Computed values

Crystal & Symmetry & Method & Result \\
\hline
orthorhombic SrCaV$_{2}$O$_{6}$ & Pmc2$_{1}$ & r2SCAN+U & mean Bader charge on strontium atoms 1.62 e; mean Bader charge on calcium atoms 1.63 e; mean Bader charge on vanadium atoms 2.21 e; mean Bader charge on oxygen atoms -1.28 e \\
orthorhombic RbTl$_{2}$MgF$_{5}$ & Immm & r2SCAN + spin-orbit coupling & magnitude of the valence-band spin splitting 0.00 meV; coefficient α of the SOC-induced valence-band spin splitting 0.00 eV Å; conduction-electron spin splitting 0.00 meV; spin-splitting coefficient α$_{CB}$ 0.00 eV Å \\
Rb7H5Se & Cmcm & r2SCAN + spin-orbit coupling & magnitude of the valence-band spin splitting 0.00 meV; coefficient α of the SOC-induced valence-band spin splitting 0.00 eV Å; conduction-electron spin splitting 0.00 meV; spin-splitting coefficient α$_{CB}$ 0.00 eV Å \\
tetragonal TiMo$_{2}$B$_{2}$ & P4/mbm & r2SCAN & Im ε$_{inter}$ at ħω = 3 eV 19; Im ε$_{inter}$ at ħω = 5 eV 14 \\
tetragonal aluminium tantalate (AlTaO$_{4}$) & I4$_{1}$/a & r2SCAN & elastic constant C$_{16}$ 33.0 GPa \\
monoclinic C$_{2}$H$_{3}$F$_{2}$NO & P2$_{1}$/c & HSE06 & calculated band gap 6.2 eV \\
monoclinic Zr$_{4}$Co$_{2}$In$_{4}$Sn & P2/m & r2SCAN & elastic constant C$_{46}$ 1.7 GPa \\
BaSr2IrO5 & Immm & r2SCAN & mean Bader charge on barium atoms 1.56 e; mean Bader charge on strontium atoms 1.55 e; mean Bader charge on iridium atoms 1.69 e; mean Bader charge on oxygen atoms -1.27 e \\
tetragonal V$_{2}$Co$_{9}$Ni & P4/mmm & r2SCAN & d$_{NN}$(Co–Co) 2.45 Å; distance between the nearest cobalt and nickel atoms 2.45 Å; distance between the nearest vanadium and cobalt atoms 2.47 Å \\
BaPd4As3 & P4/mmm & r2SCAN & Im ε$_{inter}$ at ħω = 0.5 eV 56; Im ε$_{inter}$ at ħω = 0.75 eV 41; Im ε$_{inter}$ at ħω = 1 eV 26; Im ε$_{inter}$ at ħω = 1.25 eV 15; Im ε$_{inter}$ at ħω = 1.5 eV 21; Im ε$_{inter}$ at ħω = 2 eV 12 \\
rhombohedral BaB$_{2}$H$_{6}$ & R3m & r2SCAN+rVV10 & ab-plane hole mass 7.8 m_0; hole effective mass along the c axis 0.56 m_0 \\
monoclinic Ti$_{7}$Br$_{16}$ & P2$_{1}$/c & r2SCAN+U+rVV10 & elastic constant C$_{46}$ -1.7 GPa \\
tetragonal CaZr$_{4}$Zn$_{5}$ & P4/mmm & r2SCAN & real part of the dielectric constant at a wavelength of 633 nm 4.1; ε$_{2}$ at 633 nm 23 \\
hexagonal Nb$_{3}$WS$_{6}$ & P6$_{3}$22 & HSE06 & calculated band gap 0.2 eV \\
InScTl$_2$F$_6$ & No. 148 & r2SCAN & average electron effective mass 0.70 m_0 \\
Ba3MgSn2O9 & P-3m1 & r2SCAN & Curie temperature 233 K; mean-field estimate of the ordering temperature 335 K; θ$_{CW}$ 335 K; magnon bandwidth W 845 meV \\
trigonal SrFeRuO$_{6}$ & P312 & HSE06 & largest magnitude of the magnetisation integrated over one Fe-centred atomic sphere 2.65 μB; largest magnitude of the magnetisation integrated over one Ru-centred atomic sphere 1.59 μB; largest magnitude of the magnetisation integrated over one O-centred atomic sphere 0.11 μB \\
tetragonal Rb$_{4}$Au$_{2}$O & I4/mmm & r2SCAN & enthalpy of formation -0.6 eV per atom \\
tetragonal NaPuCl$_{4}$ & P4/mmm & r2SCAN+U & magnetic moment 0.8 μ_B/atom \\
tetragonal FePd$_{2}$Ag & P4/mmm & r2SCAN & volume 15 Å³/atom \\
tetragonal Y$_{2}$Fe$_{3}$CoSi$_{4}$ & P$\bar{4}$m2 & r2SCAN & EFG V$_{zz}$ (Y) -2.87 ×10²¹ V/m²; asymmetry parameter η of the Y EFG tensor 0.21; EFG V$_{zz}$ (Co) -1.22 ×10²¹ V/m²; asymmetry parameter η of the Co EFG tensor 0.00; magnitude of the Co quadrupole coupling constant 12.4 MHz; highest NQR transition frequency for Co 2.67 MHz \\
tetragonal CaLaPd$_{5}$Sn$_{2}$ & P4/mmm & r2SCAN & Im ε$_{inter}$ at ħω = 3 eV 8.5; Im ε$_{inter}$ at ħω = 5 eV 6.2 \\
SrPd4P2 & P42/mnm & r2SCAN & calculated band gap 0.0 eV \\
cubic Mg$_{6}$Bi$_{2}$PN & Fm$\bar{3}$m & r2SCAN shifted to the HSE06 gap & α at 589 nm (direct transitions only) 22 per μm; limiting efficiency of a 0.5-micrometre-thick solar cell based on the direct absorption spectrum 29.8 % \\